VMoIrAu [Pmmm] by HSEsol -> lowest Γ-point phonon frequency excluding acoustic modes (imaginary reported as negative) 73.54 cm^-1
magnesium carbide (MgC2) [P42/mnm], (001) biaxial strain, ε = +0.5% by DFT (PBEsol) -> lowest Γ-point phonon frequency excluding acoustic modes (imaginary reported as negative) -100.7 cm^-1, average ε_∞ 4.247, long-wavelength index of refraction (isotropic average) 2.061, optical anisotropy Δn (n_e − n_o) -0.172
magnesium beryllium zinc selenide (MgBeZnSe3) [P3m1], strained +3.6% in shear between [1-100] and [0001] by DFT (PBEsol) -> lowest Γ-point phonon frequency excluding acoustic modes (imaginary reported as negative) 42.30 cm^-1, average ε_∞ 6.048, long-wavelength index of refraction (isotropic average) 2.459
rubidium lithium tin chloride (RbLiSnCl6) [P312], at 1 gigapascals by DFT (r2SCAN) -> lowest Γ-point phonon frequency excluding acoustic modes (imaginary reported as negative) 49.65 cm^-1, average ε_∞ 2.641, long-wavelength index of refraction (isotropic average) 1.625, optical anisotropy Δn (n_e − n_o) -0.070
cubic antiperovskite Mg3NSb by DFT (PBEsol) -> lowest Γ-point phonon frequency excluding acoustic modes (imaginary reported as negative) 153.8 cm^-1, lattice thermal conductivity at 300 K, averaged over x, y and z 8.337 W/(m·K), directionally averaged lattice thermal conductivity at 300 K without isotope scattering 8.556 W/(m·K)
gold mercury gallium sulfide (AuHg2GaS4) [I-42m] by BLYP -> lowest Γ-point phonon frequency excluding acoustic modes (imaginary reported as negative) -25.09 cm^-1
CaCu2O4 [Pmna] by DFT (PBEsol) -> lowest Γ-point phonon frequency excluding acoustic modes (imaginary reported as negative) 99.05 cm^-1
scandium oxide (Sc2O3) [C2/m], keeping the Ga2O3 lattice by DFT (r2SCAN) (remark: doubtful: a control may not isolate what it is meant to, or may not be quite as described) -> lowest Γ-point phonon frequency excluding acoustic modes (imaginary reported as negative) 138.7 cm^-1, average ε_∞ 4.472; vs measured: unstrained Sc2O3 (Ia-3): electronic permittivity = 4 (from n squared)
magnesium zinc oxide (Mg3Zn2O5) [C2/m], (010) biaxial strain, ε = -0.75% by MACE-MPA-0 (machine-learned potential) -> lowest Γ-point phonon frequency excluding acoustic modes (imaginary reported as negative) 130.4 cm^-1
indium gallium phosphide (In3Ga4P7) [R3m] by PET-OMat-S+D3(BJ) (machine-learned potential) -> lowest Γ-point phonon frequency excluding acoustic modes (imaginary reported as negative) 33.84 cm^-1, lattice thermal conductivity at 300 K, averaged over x, y and z 28.38 W/(m·K), in-plane (⊥ c) lattice thermal conductivity at 300 K 31.52 W/(m·K), c-axis component of the lattice thermal conductivity tensor at 300 K 22.09 W/(m·K), directionally averaged lattice thermal conductivity at 300 K without isotope scattering 29.15 W/(m·K)
YIr4In [F-43m] by hybrid DFT (HSE06) -> lowest Γ-point phonon frequency excluding acoustic modes (imaginary reported as negative) -94.49 cm^-1
lead tin sulfide (Pb3SnS4) [C2/m], (001) biaxial strain, ε = +0.75% by DFT (PBEsol) (remark: doubtful: differences from other cells or methods may come from unequal k-meshes, smearings or other settings) -> lowest Γ-point phonon frequency excluding acoustic modes (imaginary reported as negative) 36.75 cm^-1
BiSeCl [P63mc] by r2SCAN+D3(BJ) -> lowest Γ-point phonon frequency excluding acoustic modes (imaginary reported as negative) 19.87 cm^-1
cadmium yttrium gallium silicide (Cd2Y6Ga3Si) [I4mm] by DFT (r2SCAN) -> lowest Γ-point phonon frequency excluding acoustic modes (imaginary reported as negative) 57.50 cm^-1
Y-Ti-Al compound YTi2Al4 [I4/mmm] by DFT (PBEsol) -> lowest Γ-point phonon frequency excluding acoustic modes (imaginary reported as negative) 133.6 cm^-1, ρ_ab (phonon-limited, 300 K) 58.27 μΩ cm, 300 K lattice-scattering resistivity along c 32.76 μΩ cm, EPC constant λ 0.420, electron mean free path at 300 K 3.485 nm
Ca2Sb2O7 [C2/m] by PET-OMat-S (machine-learned potential) -> lowest Γ-point phonon frequency excluding acoustic modes (imaginary reported as negative) 78.81 cm^-1
In3Al2P3As2 [R3m], at 6 GPa by PBE0 -> lowest Γ-point phonon frequency excluding acoustic modes (imaginary reported as negative) 35.34 cm^-1
BiSbAs2 [R3m] by HSE06+D3(BJ) -> lowest Γ-point phonon frequency excluding acoustic modes (imaginary reported as negative) 58.01 cm^-1
Mn-Co-Ni-Tl compound MnCoNiTl [F-43m] by PET-OMat-S (machine-learned potential) -> lowest Γ-point phonon frequency excluding acoustic modes (imaginary reported as negative) 164.8 cm^-1
HfSnGe2O8 [C2/m] by DFT (PBEsol) -> lowest Γ-point phonon frequency excluding acoustic modes (imaginary reported as negative) 86.14 cm^-1, average ε_∞ 4.692, directionally averaged lattice thermal conductivity at 300 K without isotope scattering 16.32 W/(m·K), long-wavelength index of refraction (isotropic average) 2.166
Ga2Se2Te [R3m] by optB88-vdW -> lowest Γ-point phonon frequency excluding acoustic modes (imaginary reported as negative) -70.76 cm^-1
cesium copper fluoride (Cs3CuF6) [P-1], at 4 gigapascals by DFT (PBEsol) -> lowest Γ-point phonon frequency excluding acoustic modes (imaginary reported as negative) 46.63 cm^-1
MgHg5Se4Te2 [P3m1] by PET-MAD-S 1.6 (machine-learned potential) -> lowest Γ-point phonon frequency excluding acoustic modes (imaginary reported as negative) 13.44 cm^-1
AlTe [Fm-3m], +0.75% uniaxial strain along [001] by DFT-LDA -> lowest Γ-point phonon frequency excluding acoustic modes (imaginary reported as negative) 134.4 cm^-1